Heusler Ru2MnSi | revPBE | average volume per atom 13.1 Å³/atom
rocksalt CsF (space group Fm-3m) | r²SCAN0 | calculated bandgap 8.46 eV [lab value: band gap = 9.8 eV (NaCl structure)]
NdAlO3 perovskite (space group R-3c) | B3LYP (remark: 4f levels left out) | calculated bandgap 6.24 eV
orthorhombic NaAsSe2 (space group Pbca) | rev-vdW-DF2 | formation energy -0.54 eV per atom